HCOOH adsorbed on the Rh(111) surface with 1.9 preadsorbed EtCp ligands per nm² (cell cross-section 1.57 nm^2) was studied in r2SCAN+rVV10//rev-vdW-DF2 (remark: the same calculation in rev-vdW-DF2 missed its lab check on clean surfaces; an adsorbed state may be short-lived; the slab's lower magnetic state isn't used; the clean surface's cell may differ in width), where its coverage-induced change in adsorption energy from the clean surface (positive if weaker) equals 0.10 eV.

Ru(tmm)(CO)3 adsorbed on Ru(10-15) precovered with 8.9 O per nm² (1.69 nm² cell, tmm: trimethylenemethane) was studied in optB88-vdW//rev-vdW-DF2 (remark: the same calculation in rev-vdW-DF2 missed its lab check on clean surfaces; the layer rearranges into a higher form than its reference, and a lower one may exist; an adsorbed state may be short-lived; it may split as it lands; the layer has a lower arrangement that the search missed; the search may have missed a lower arrangement of the layer), where its coverage-induced change in adsorption energy from the clean surface (positive if weaker) equals 1.87 eV.

SiH3SiH2 adsorbed on Si-terminated tetragonal MoSi2(112) precovered with 3.6 (Cp) per nm² (cell cross-section 1.65 nm^2) was studied in optB88-vdW//rev-vdW-DF2 (remark: the same calculation in rev-vdW-DF2 missed its lab check on clean surfaces; the search may have missed a lower arrangement of the layer; the clean surface's cell may differ in width), where its coverage-induced change in adsorption energy from the clean surface (positive if weaker) equals 0.97 eV.

H2O adsorbed on Mo(110) with an Cl precoverage of 8.9 nm⁻² (cell cross-section 1.12 nm^2) was studied in RPBE//rev-vdW-DF2 (remark: the same calculation in rev-vdW-DF2 missed its lab check on clean surfaces; it binds differently on the clean surface), where its coverage-induced change in adsorption energy from the clean surface (positive if weaker) equals 0.37 eV.

Si3H8_ad on the NiSi(111) facet terminated by both Ni and Si and already bearing Cl adatoms at an areal density of 6.9 nm⁻² (cell cross-section 1.16 nm^2) was studied in r2SCAN+rVV10//rev-vdW-DF2 (remark: the same calculation in rev-vdW-DF2 missed its lab check on clean surfaces; an adsorbed state may be short-lived; it binds differently on the clean surface), where its coverage-induced change in adsorption energy from the clean surface (positive if weaker) equals 0.01 eV.

IrCp(CO)2 adsorbed on Ir(211) precovered with 5.5 H per nm² (cell cross-section 1.82 nm^2) was studied in RPBE//rev-vdW-DF2 (remark: the same calculation in rev-vdW-DF2 missed its lab check on clean surfaces; an adsorbate's ring lies on the surface, and has nearly left its metal; a pose with a barely broken bond is lower; an adsorbed state may be short-lived; it may split as it lands), where its coverage-induced change in adsorption energy from the clean surface (positive if weaker) equals 1.48 eV.

Within r2SCAN+rVV10//rev-vdW-DF2, Cu(P(CH3)3) adsorbed on Al-terminated θ-CuAl2(001) precovered with 10.9 Al per nm² (cell cross-section 1.83 nm^2) (remark: the same calculation in rev-vdW-DF2 missed its lab check on clean surfaces; the clean surface's cell may differ in width) is found to have a coverage-induced change in adsorption energy from the clean surface (positive if weaker) of -0.68 eV.

Within RPBE//rev-vdW-DF2, MoBr4 adsorbed on the Si-terminated Mo3Si(110) surface precovered with 17.7 Si atoms/nm² (cell cross-section 1.35 nm^2) (remark: the same calculation in rev-vdW-DF2 missed its lab check on clean surfaces; the surface itself rearranges; it may split as it lands; the search may have missed a lower arrangement of the layer) is found to have a coverage-induced change in adsorption energy from the clean surface (positive if weaker) of 0.72 eV.

SiH3SiH2SiH2 on Si-terminated NbSi2(10-12) with a preadsorbed CH3O density of 7.8 × 10¹⁴ cm⁻² (cell cross-section 1.53 nm^2) was studied in RPBE//rev-vdW-DF2 (remark: the same calculation in rev-vdW-DF2 missed its lab check on clean surfaces; the surface itself rearranges; the layer rearranges into a higher form than its reference, and a lower one may exist; an adsorbed state may be short-lived), where its coverage-induced change in adsorption energy from the clean surface (positive if weaker) equals 2.37 eV.